Q: What does PBEsol ΔSCF on r2SCAN+rVV10 geometries give for a C atom (bonded to 3 H and N; one of 2 alike) of intact adsorbed 1,3-dimethylimidazol-2-ylidene on amorphous SiO2 with 4.1 Si-CH3 groups/nm² (areal coverage of 0.69 per square nanometer) (remark: its lab check passed, but had no case like this; one small patch, and a learned potential made the glass)?
A: The C 1s XPS peak position on a binding-energy scale zeroed at the adsorbate-free surface's vacuum level and calibrated with one measured line is 291.18 eV.

Task: estimate the PBEsol ΔSCF on r2SCAN+rVV10 geometries result for a C atom (bonded to 2 H, C and S) of intact adsorbed EtSH on aminated m-HfO2(001) (3.8 μ-NH2 nm⁻², 3.8 μ-OH nm⁻²) (areal coverage of 0.95 per square nanometer) (remark: its lab check passed, but had no case like this; the surface is metastable, as it has a lower form).
Answer: C 1s XPS peak position on a binding-energy scale zeroed at the adsorbate-free surface's vacuum level and calibrated with one measured line 290.62 eV